Calculated properties

cubic zinc telluride, Sb atom occupying a Zn lattice site (Sb_{Zn}), total magnetization (μB): 1 for q = 0, 0 for q = -1; DFT-HSE06 (remark: one vibration describes it poorly; such values missed their lab check); Huang–Rhys factor on the q = 0 potential energy surface, starting from the q = -1 structure 55; 1D effective phonon energy ħΩ, charge 0, 0/-1 CCD 13 meV; Huang–Rhys factor on the q = -1 potential energy surface, starting from the q = 0 structure 34; 1D effective phonon energy ħΩ, charge -1, 0/-1 CCD 12 meV; FWHM at 0 K of the luminescence from electron capture by a centre of charge 0 0.08 eV; spectral width of the emission at T = 0 K (h⁺ capture, initial q = -1) 0.11 eV
gas-phase oxygen transfer Ru(cymene) + N2O → RuO(cymene) + N2, cymene: p-cymene; r²SCAN-D4//ωB97X-D3(BJ) (ωB97X-V for some structures) (remark: the same calculation in ωB97M-V missed its lab check on activation energies; a far lower saddle may exist); enthalpy of the transition state at 298 K relative to the separated reactants for step 1 of 2 on the triplet pathway -49.9 kJ/mol
monoclinic zirconia, F at an interstitial site next to a F atom occupying an O lattice site (F_{i}–F_{O}), charge -1, spin 1/2, on the O site with 3 Zr at a mean 2.09 Å, about C1 symmetry, nucleus: F with 3 Zr at 2.24 to 2.52 Å, 1 F at 2.27 Å and 4 O at 2.36 to 2.54 Å, part of the defect, 2.52 Å from the atom with the most spin; DD-PBE0 on HSE06 geometries; ¹⁹F isotropic hyperfine interaction A_iso 49.7 MHz; anisotropic ¹⁹F hyperfine constant b (A∥ = a + 2b) 7.63 MHz; integrated spin magnetization in the atom's Voronoi volume 0.018 electrons
ordered Ga0.5Al0.5Sb (#115), P atom occupying a Ga lattice site (P_{Ga}), ordered alloy; r²SCAN+rVV10; no. of unpaired e⁻ (charge +2) 0.0; no. of unpaired e⁻ (charge +1) 1; no. of unpaired e⁻ (charge 0) 0.0; on-site magnetic moment of P in the +1 charge state, integrated over the PAW sphere 0.08 μB